First-principles data

r²SCAN predicts that a Zn atom (bonded to 4 O; 3.87 Å from the defect) at an O vacancy (charge +2; the missing O was bonded to 1 In, 1 Ga and 2 Zn; nearest metals Zn at 2.1 Å, In at 2.2 Å, Zn at 2.3 Å, Ga at 2.6 Å and Ga at 3.6 Å) in amorphous InGaZnO4 cooled from the melt at 3 K/ps (remark: not checked against measurements; a learned potential made the glass; includes a lasting rearrangement of the glass; without the cell's charged background, about 0.2 eV higher per unit of positive charge; with the core hole its sign may differ) has an initial-state chemical shift of the Zn 1s binding energy from its mean in the defect-free film of -0.08 eV and a Zn 1s binding energy shift in the initial-state approximation, relative to the same atom without the defect of -0.22 eV.